r²SCAN+rVV10 gives a single Ta adatom at an A step (with a square microfacet) of Pt(111) (remark: this method missed its lab check on metal adatoms; the adatom is metastable, as it's lower once it enters or rearranges the surface; the slab's magnetism may be an artefact) an adsorption energy at the step's foot, from the free atom (negative if bound) of -9.852 eV.
RPBE gives a single Rh adatom at a triangular-microfacet step edge (B step) on the (111) face of Pd (remark: the same calculation in r2SCAN+rVV10 missed its lab check on metal adatoms; the adatom is metastable, as it's lower once it enters or rearranges the surface; the slab's magnetism may be an artefact) an adsorption energy at the step's foot, from the free atom (negative if bound) of -3.835 eV.